{"compound": "the gas-phase oxidative addition NbCp(CO)3 + CH4 → NbH(CH3)Cp(CO)3", "method": "ωB97X-D3(BJ)", "Hirshfeld charge of the niobium atom in the product [e]": 0.37}